With r2SCAN + transition-state theory with a kT/h prefactor, we obtain for an ordinary near-interfacial Si-Si bond in atomistic model 2 of SiO2 on a Si(001) substrate (1.9 Å into the Si from interface 1, total charge +1, reaction: Si-H-Si → Si-Si + H on a nearby anion) (remark: one path at one site in one model; not checked against measurements) a log₁₀ of the forward reaction rate (s⁻¹) including zero-point energy at 125 °C of -4.7 and a log₁₀ of the forward reaction rate (s⁻¹) including zero-point energy at 400 °C of 2.8.
Calculations on an O vacancy near the HfO2/SiO2/Si0.5Ge0.5(001) interface (Si0.5Ge0.5 strained to Si) (1.1 Å into the amorphous SiO2 from interface 1, the upper (001) face of Si0.5Ge0.5 against SiO2, total charge 0, reaction: Si-Si + H2O → Si-OH + H-Si) with r2SCAN + transition-state theory with a kT/h prefactor (remark: one path at one site in one model; may include a change elsewhere in the stack; not checked against measurements) yield a log₁₀ of the forward reaction rate (s⁻¹) including zero-point energy at 125 °C of 7.0, a log₁₀ of the forward reaction rate (s⁻¹) including zero-point energy at 400 °C of 9.6, a log10(k_rev/s⁻¹) with zero-point energy correction at 125 °C of -22.1 and a log10(k_rev/s⁻¹) with zero-point energy correction at 400 °C of -7.5.